Calculated properties

Calculations on Cu self-diffusion along the coincidence interface of Cu(111) with N-terminated wurtzite AlN(000-1) (13:9 coincidence cell, rotation angle 13.9°, AlN strained by -2.2% and -2.2%) with RPBE (remark: the same calculation in r2SCAN missed its lab check; an idealized interface) yield an E<sub>f</sub>(V_Cu) of 0.12 eV and an E^f<sub>SIA</sub> (Cu) of 0.17 eV.